crystal  symmetry  case  method  remark  result
Ni4Pd5  Immm, no. 71  -  MACE-MPA-0 (machine-learned potential)  -  B_0 171 GPa
Pt3RhSc3  R-3, no. 148  -  HSE  -  mean density of states in a window of roughly ±0.4 eV centred on E_F 0.376 states/eV per atom
two-layer pseudowollastonite (monocalcium silicate)  -  Si-site Ga (site 1 of 2), substitution level 1/6  r2SCAN+D4  -  theoretical widest DOS gap near the Fermi level E_F 4.920 eV; theoretical ε(lowest unoccupied) − ε(highest occupied) 0.000 eV
Al2IrV  Fm-3m, no. 225  Ir-site Pt, substitution level 1/8  PBEsol+DMFT  -  maximum dynamically screened moment of a d shell in the paramagnetic state 2.710 μ_B; largest instantaneous d-electron local moment 3.034 μ_B
ReMn3Sr4Si4  I-42m, no. 121  -  r²SCAN  -  magnetization M 0.84 μB/atom
AlMoTiC  P6_3mc, no. 186  -  r²SCAN  -  mean density of states in a window of roughly ±0.4 eV centred on E_F 0.415 states/eV per atom
Ga2PdPtCa (100)  P4/nmm, no. 129  slab thickness = 4.1 Å  r2SCAN+SOC  -  E_vac − E_F 3.79 eV
TiPtSe3Te  P3m1  In substituting for Pt, 1 in 4  rVV10  -  mean density of states in a window of roughly ±0.4 eV centred on E_F 0.573 states/eV per atom
NaLi2MoF6  R-3  -  DD-r2SCANH  -  theoretical widest DOS gap near the Fermi level E_F 8.080 eV; theoretical ε(lowest unoccupied) − ε(highest occupied) 8.080 eV; largest on-site spin moment 2.051 μ_B
Cu6La2Sr (10-10)  P6/mmm, no. 191  slab thickness = 19.1 Å  HSE  -  mean density of states in a window of roughly ±0.2 eV centred on E_F 0.604 states/eV per atom
Mn2NbZr (110)  Fm-3m, no. 225  slab thickness = 4.4 Å  SevenNet-l3i5 (machine-learned potential)  -  γ_surf 1.63 J m-2
platinum sesquisulfide  R-3m, no. 166  neutral vacancy on the Pt sublattice (3-fold site), cell size N_atoms = 40  r2SCAN+rVV10  -  average outward relaxation of the first-neighbor shell around the defect -0.341 Å; maximum change in position of a host atom 0.388 Å
Ti2Pt9In  P4/mmm  -  HSE  -  mean density of states in a window of roughly ±0.4 eV centred on E_F 0.316 states/eV per atom
Cu4AgLa2Ge3  P-4m2, no. 115  neutral vacancy on the Ge sublattice (5-fold site), cell size N_atoms = 30  r2SCAN+SOC  -  mean density of states in a window of roughly ±0.4 eV centred on E_F 0.394 states/eV per atom
GaAg2Y8  -  (100) surface slab, thickness ≈ 8 Å, indices referred to the ordered cell  GGA-PBEsol  -  theoretical band-gap energy 0.00 eV
VMnMgP2O8F2  P-1, no. 2  -  HSE  -  theoretical ε(lowest unoccupied) − ε(highest occupied) 0.490 eV; largest on-site spin moment 3.920 μ_B
Ni3PtCo2  Amm2, no. 38  -  PET-OMat-S (machine-learned potential)  without LO-TO splitting  highest Γ-point phonon frequency 268 cm-1
Y6C3Se2  C2/m  neutral B interstitial, 33-atom cell, from the pure elements  DFT-LDA  doubtful: it includes the strain energy of another functional's geometry  ΔE_f 0.78 eV
Ga3ZnY3Ge2 (10-10)  P-62m, no. 189  slab thickness = 18.3 Å  r²SCAN  -  mean density of states in a window of roughly ±0.2 eV centred on E_F 0.332 states/eV per atom
CoLa4Te2 (100)  I4/mmm, no. 139  slab thickness = 9.7 Å  HSE  -  E_vac − E_F 2.58 eV
SrYCuSeTe2  Cmcm  Ni substituting for Cu, 1 in 6  RS-DDH  doubtful: the step to a band edge, which was taken from another method's bands, may not hold here  theoretical widest DOS gap near the Fermi level E_F 1.649 eV; theoretical ε(lowest unoccupied) − ε(highest occupied) 1.649 eV
Zn2CdSTe2  Imm2, no. 44  -  HSE  -  theoretical widest DOS gap near the Fermi level E_F 1.593 eV; theoretical ε(lowest unoccupied) − ε(highest occupied) 1.593 eV
RuSbAs  P2_1/c, no. 14  -  TM  doubtful: the gap is so narrow that the bands may be inverted  electron band mass 0.74 m_0
ScHfCuGa  F-43m  -  GGA-PBEsol  without LO-TO splitting  highest Γ-point phonon frequency 236 cm-1